First-principles data

Within r²SCAN + Boltzmann transport with a constant mean free path, NbS (niobium monosulfide) [P-6m2] (after r2SCAN structural relaxation) (remark: not checked against measurements) is found to have a transverse Lorentz-force magnetoresistance Δρ/ρ (mean over three axes, B × MFP = 100 T nm) of 0.39 %, a transverse Lorentz-force magnetoresistance Δρ/ρ (mean over three axes, B × MFP = 1000 T nm) of 18 %, a three-axis-averaged longitudinal orbital magnetoresistance at Bλ = 100 T·nm of 0.21 % and a three-axis-averaged longitudinal orbital magnetoresistance at Bλ = 1000 T·nm of 11 %. Within r²SCAN + Boltzmann transport with a constant mean free path, YRhGa [Pnma] (r2SCAN structure, axes b < a < c) (remark: not checked against measurements) is found to have a transverse Lorentz-force magnetoresistance Δρ/ρ (mean over three axes, B × MFP = 100 T nm) of 3.2 %, a transverse Lorentz-force magnetoresistance Δρ/ρ (mean over three axes, B × MFP = 1000 T nm) of 62 %, a three-axis-averaged longitudinal orbital magnetoresistance at Bλ = 100 T·nm of 1.7 % and a three-axis-averaged longitudinal orbital magnetoresistance at Bλ = 1000 T·nm of 29 %. Within PBEsol + Boltzmann transport with a constant mean free path, La₄MgIr [F-43m] (after r2SCAN structural relaxation) (remark: not checked against measurements) is found to have a transverse Lorentz-force magnetoresistance Δρ/ρ (mean over three axes, B × MFP = 100 T nm) of 3.2 %, a transverse Lorentz-force magnetoresistance Δρ/ρ (mean over three axes, B × MFP = 1000 T nm) of 92 %, a three-axis-averaged longitudinal orbital magnetoresistance at Bλ = 100 T·nm of 1.3 % and a three-axis-averaged longitudinal orbital magnetoresistance at Bλ = 1000 T·nm of 14 %. Within r²SCAN+SOC + Boltzmann transport with a constant mean free path, WC-type zirconium monotelluride (after r2SCAN structural relaxation) (remark: not checked against measurements; its Fermi surface is small, so slight doping could change this greatly) is found to have a transverse Lorentz-force magnetoresistance Δρ/ρ (mean over three axes, B × MFP = 100 T nm) of 3.0 %, a transverse Lorentz-force magnetoresistance Δρ/ρ (mean over three axes, B × MFP = 1000 T nm) of 130 %, a three-axis-averaged longitudinal orbital magnetoresistance at Bλ = 100 T·nm of 0.73 % and a three-axis-averaged longitudinal orbital magnetoresistance at Bλ = 1000 T·nm of 7.5 %. BaGaGe [P6₃/mmc] (after r2SCAN structural relaxation) was studied in PBEsol + Boltzmann transport with a constant mean free path (remark: not checked against measurements), where its transverse Lorentz-force magnetoresistance Δρ/ρ (mean over three axes, B × MFP = 100 T nm) equals 0.91 %, its transverse Lorentz-force magnetoresistance Δρ/ρ (mean over three axes, B × MFP = 1000 T nm) equals 42 %, its three-axis-averaged longitudinal orbital magnetoresistance at Bλ = 100 T·nm equals 0.17 % and its three-axis-averaged longitudinal orbital magnetoresistance at Bλ = 1000 T·nm equals 7.2 %. Ti2Ni-type Hf₂Rh (after r2SCAN structural relaxation) was studied in PBEsol + Boltzmann transport with a constant mean free path (remark: not checked against measurements), where its transverse Lorentz-force magnetoresistance Δρ/ρ (mean over three axes, B × MFP = 100 T nm) equals 3.0 %, its transverse Lorentz-force magnetoresistance Δρ/ρ (mean over three axes, B × MFP = 1000 T nm) equals 52 %, its three-axis-averaged longitudinal orbital magnetoresistance at Bλ = 100 T·nm equals 0.89 % and its three-axis-averaged longitudinal orbital magnetoresistance at Bλ = 1000 T·nm equals 11 %. Within LAK + Boltzmann transport with a constant mean free path, Na₂Tl [C222₁] (r²SCAN meta-GGA geometry, axes labelled b, c, a from longest to shortest) (remark: not checked against measurements) is found to have a transverse Lorentz-force magnetoresistance Δρ/ρ (mean over three axes, B × MFP = 100 T nm) of 5.7 %, a transverse Lorentz-force magnetoresistance Δρ/ρ (mean over three axes, B × MFP = 1000 T nm) of 160 %, a three-axis-averaged longitudinal orbital magnetoresistance at Bλ = 100 T·nm of 2.0 % and a three-axis-averaged longitudinal orbital magnetoresistance at Bλ = 1000 T·nm of 22 %. Within r²SCAN+SOC + Boltzmann transport with a constant mean free path, Zr₂NiP₂ [P6₃/mmc] (after r2SCAN structural relaxation) (remark: not checked against measurements) is found to have a transverse Lorentz-force magnetoresistance Δρ/ρ (mean over three axes, B × MFP = 100 T nm) of 3.2 %, a transverse Lorentz-force magnetoresistance Δρ/ρ (mean over three axes, B × MFP = 1000 T nm) of 83 %, a three-axis-averaged longitudinal orbital magnetoresistance at Bλ = 100 T·nm of 0.88 % and a three-axis-averaged longitudinal orbital magnetoresistance at Bλ = 1000 T·nm of 12 %. Within PBEsol + Boltzmann transport with a constant mean free path, YCd3 [Cmcm] (r2SCAN structure, axes c < a < b) (remark: not checked against measurements) is found to have a transverse Lorentz-force magnetoresistance Δρ/ρ (mean over three axes, B × MFP = 100 T nm) of 2.1 %, a transverse Lorentz-force magnetoresistance Δρ/ρ (mean over three axes, B × MFP = 1000 T nm) of 57 %, a three-axis-averaged longitudinal orbital magnetoresistance at Bλ = 100 T·nm of 0.96 % and a three-axis-averaged longitudinal orbital magnetoresistance at Bλ = 1000 T·nm of 18 %. Within HSE06 + Boltzmann transport with a constant mean free path, TiIrGe [Pnma] (structure optimized with r2SCAN, axes chosen so that c > a > b) (remark: not checked against measurements) is found to have a transverse Lorentz-force magnetoresistance Δρ/ρ (mean over three axes, B × MFP = 100 T nm) of 0.87 %, a transverse Lorentz-force magnetoresistance Δρ/ρ (mean over three axes, B × MFP = 1000 T nm) of 32 %, a three-axis-averaged longitudinal orbital magnetoresistance at Bλ = 100 T·nm of 0.65 % and a three-axis-averaged longitudinal orbital magnetoresistance at Bλ = 1000 T·nm of 18 %. Within HSE06 + Boltzmann transport with a constant mean free path, YAlGe [Cmcm] (r²SCAN meta-GGA geometry, axes labelled b, c, a from longest to shortest) (remark: not checked against measurements) is found to have a transverse Lorentz-force magnetoresistance Δρ/ρ (mean over three axes, B × MFP = 100 T nm) of 1.6 %, a transverse Lorentz-force magnetoresistance Δρ/ρ (mean over three axes, B × MFP = 1000 T nm) of 38 %, a three-axis-averaged longitudinal orbital magnetoresistance at Bλ = 100 T·nm of 0.53 % and a three-axis-averaged longitudinal orbital magnetoresistance at Bλ = 1000 T·nm of 14 %. BaMo₃Se₃ [P6₃/m] (after r2SCAN structural relaxation) was studied in PBEsol + Boltzmann transport with a constant mean free path (remark: not checked against measurements), where its transverse Lorentz-force magnetoresistance Δρ/ρ (mean over three axes, B × MFP = 100 T nm) equals 2.7 %, its transverse Lorentz-force magnetoresistance Δρ/ρ (mean over three axes, B × MFP = 1000 T nm) equals 59 %, its three-axis-averaged longitudinal orbital magnetoresistance at Bλ = 100 T·nm equals 1.3 % and its three-axis-averaged longitudinal orbital magnetoresistance at Bλ = 1000 T·nm equals 23 %. Within r²SCAN+SOC + Boltzmann transport with a constant mean free path, Ba₅Ga₅Pb [P-6m2] (after r2SCAN structural relaxation) (remark: not checked against measurements) is found to have a transverse Lorentz-force magnetoresistance Δρ/ρ (mean over three axes, B × MFP = 100 T nm) of 1.4 %, a transverse Lorentz-force magnetoresistance Δρ/ρ (mean over three axes, B × MFP = 1000 T nm) of 42 %, a three-axis-averaged longitudinal orbital magnetoresistance at Bλ = 100 T·nm of 0.50 % and a three-axis-averaged longitudinal orbital magnetoresistance at Bλ = 1000 T·nm of 10 %. Within r²SCAN + Boltzmann transport with a constant mean free path, Ca₃Ir₄Ge₄ [I-43m] (after r2SCAN structural relaxation) (remark: not checked against measurements) is found to have a transverse Lorentz-force magnetoresistance Δρ/ρ (mean over three axes, B × MFP = 100 T nm) of 2.4 %, a transverse Lorentz-force magnetoresistance Δρ/ρ (mean over three axes, B × MFP = 1000 T nm) of 65 %, a three-axis-averaged longitudinal orbital magnetoresistance at Bλ = 100 T·nm of 1.5 % and a three-axis-averaged longitudinal orbital magnetoresistance at Bλ = 1000 T·nm of 29 %. Lu₃TlC [Pm-3m] (after r2SCAN structural relaxation) was studied in PBEsol + Boltzmann transport with a constant mean free path (remark: not checked against measurements; its Fermi surface is small, so slight doping could change this greatly), where its transverse Lorentz-force magnetoresistance Δρ/ρ (mean over three axes, B × MFP = 100 T nm) equals 8.0 %, its transverse Lorentz-force magnetoresistance Δρ/ρ (mean over three axes, B × MFP = 1000 T nm) equals 220 %, its three-axis-averaged longitudinal orbital magnetoresistance at Bλ = 100 T·nm equals 2.0 % and its three-axis-averaged longitudinal orbital magnetoresistance at Bλ = 1000 T·nm equals 16 %. Within r²SCAN + Boltzmann transport with a constant mean free path, HfPdGa [P-62c] (r2SCAN structure) (remark: not checked against measurements) is found to have a transverse Lorentz-force magnetoresistance Δρ/ρ (mean over three axes, B × MFP = 100 T nm) of 2.1 %, a transverse Lorentz-force magnetoresistance Δρ/ρ (mean over three axes, B × MFP = 1000 T nm) of 55 %, a three-axis-averaged longitudinal orbital magnetoresistance at Bλ = 100 T·nm of 1.1 % and a three-axis-averaged longitudinal orbital magnetoresistance at Bλ = 1000 T·nm of 28 %.